Formula; Case; Method; Remark; Result
GaAs (F-43m) with Si on 6.25% of the Ga sites (1.4×10²¹ cm⁻³); periodic array of neutral dopants, at the undoped r2SCAN lattice, no spin-orbit coupling; HSE06 on r2SCAN geometries; not checked against measurements; "electron Fermi energy (EF − Ec) from the unperturbed host band structure at the same carrier concentration 0.851 eV; rigid-band DOS at EF of the host at the same n-type carrier concentration 7.5e+21 per eV per cm³"
lanthanum- and scandium-doped Pca2_1 HfO₂ with the two dopants on 6.25% and 6.25% of the cation sites respectively and 3.12% of the O sites vacant for charge compensation; no applied stress, one quasirandom Hf₂₈La₂Sc₂O₆₂ supercell, single-domain homogeneous reversal by way of the T phase (P4_2/nmc); r2SCAN+rVV10; "this method missed its lab check; the tetragonal structure is no minimum here, so the path may pass by others; real films switch at far lower fields"; "Ec,int from the path's maximum slope, forward direction 13.8 MV/cm; intrinsic switching field from the maximum slope of the energy path, backward 10.1 MV/cm"
Ni adatom on Al/Ni-terminated D513 Ni2Al3(01-11); lowest-energy termination, no surface reconstruction; GGA-PBEsol; "the same calculation in r2SCAN missed its lab check on pure metals' adatoms; a lower form of the defect may exist; this ideal face wouldn't be stable in equilibrium"; "Em (∥ [100]) 1.13 eV; activation energy Q for [100] diffusion, formation plus migration, at exact stoichiometry and 300 °C 2.51 eV; hopping barrier across [100] 1.86 eV; effective diffusion barrier across [100], formation energy plus migration barrier, stoichiometric crystal at 300 °C 3.24 eV"
polar Pca2₁ phase of ZrO₂ with 6.25 cat.% Ti; biaxially strained (-2%) (111) film, one Zr₃₀Ti₂O₆₄ special quasi-random supercell, monodomain state, direction 1 the long axis and direction 3 the polar axis, with P measured from fluorite; DFT-LDA; not checked against measurements; effective thin-film piezoelectric coefficient d33,f (substrate-clamped, along the surface normal) -2.54 pm/V
4H-SiC; H–C defect pair (Hᵢ–Cᵢ), 4H polytype, charge -1, C1 symmetry, local vibrational mode: the 3rd highest of 7 found about its light atoms, an asymmetric C-C-Si stretch; r²SCAN; further local modes may be missing; "Δω_harm (¹²C→¹³C at defect C) -29.1 cm⁻¹; ¹²C→¹³C isotope shift of the harmonic frequency for one C atom 1.46 Å from the defect's C -19.8 cm⁻¹"
Cd at the (11-21)[1-100] symmetric tilt grain boundary in hcp Ti; one solute atom per 0.74 nm²; r²SCAN; "only its sign was checked against measurements; the host has moments that may be an artifact"; "Rice-Wang change in work of separation per solute atom, solute left in its as-cleaved position (negative if embrittling) -1.12 eV; change in ideal work of separation per area, solute remaining where cleavage leaves it -0.24 J m-2"
Σ3 (111) symmetric tilt grain boundary about the [11̄0] axis in CsCl-type NiAl, with an interstitial O; solute coverage 7.04 atoms/nm²; PBEsol + Landauer transport; "the same calculation in r2SCAN missed its lab check on pure metals' clean boundaries; may not be converged"; "additional specific resistance due to the solute 0.215 fΩ m²; Sharvin-corrected specific resistance 0.894 fΩ m²; ⟨R⟩, average electron reflection probability 49.2 %; areal Landauer conductance 0.5501 ×10¹⁵ S/m²"
substitutional Ir on the Ru site in amorphous Ru₄₆W₂₈N₂₆; average over sites; RPBE on r2SCAN geometries; "not checked against measurements; a learned potential made the glass; only 2 sites gave a value"; substitutional formation energy referenced to bulk Ir and bulk Ru 0.02 eV
C54 TiSi₂ (113) twin boundary with P substituting for Ti; 1.4 solute atoms nm⁻², cell setting with a shortest and c longest; GGA-PBEsol; not checked against measurements; most-stable-site segregation energy, bulk TiSi₂ same-site reference, negative when bound -2.39 eV
amorphous In-Ga-Zn oxide (In:Ga:Zn = 3:2:1); "Ga atom (bonded to 4 O; 3.35 Å from the defect) at an O vacancy (charge +2; the missing O was bonded to 2 In and 1 Ga; nearest metals In at 2.0 Å, In at 2.4 Å, Ga at 2.6 Å, Ga at 3.0 Å and Ga at 3.4 Å)"; r²SCAN; "not checked against measurements; a learned potential made the glass; without the cell's charged background, about 0.2 eV higher per unit of positive charge; with the core hole its sign may differ"; "Ga 1s XPS binding energy shift (initial-state approximation) referenced to the mean of all Ga sites in the defect-free film 0.49 eV; change in the atom's initial-state Ga 1s binding energy on introducing the defect 0.21 eV"
rutile-type TiO₂; (001) film biaxially strained by -3%, P42/mnm structure, indexed on the parent rutile cell with a ≤ b, single domain, clamped at constant strain, 0 K; r2SCAN+rVV10 with PBEsol's Born charges and ε∞; "this method missed its lab check; undoped rutile TiO2 comes out much too soft"; "large-signal out-of-plane permittivity over ±1 MV/cm 215; induced out-of-plane polarisation at a field of 1 MV/cm 18.96 μC/cm2; ESD (1 MV/cm, field normal to film) 8.99 J/cm³"
monoclinic ZrO₂; vacancy–N defect pair (V_O–N_O), charge 0, spin 1/2, on the O site with 4 Zr at a mean 2.21 Å and the O site with 3 Zr at a mean 2.09 Å, about C1 symmetry, nucleus: N with 4 Zr at 2.09 to 2.24 Å, part of the defect, 4.41 Å from the atom with the most spin; DD-PBE0 on HSE06 geometries; -; "a_iso(¹⁴N) 0.86 MHz; dipolar hyperfine coupling T of ¹⁴N (A∥ = A_iso + 2T) 1.50 MHz; ¹⁴N quadrupole coupling constant e²qQ/h -0.62 MHz; ∫(ρ↑ − ρ↓) dV over the atom's Voronoi cell 0.052 electrons"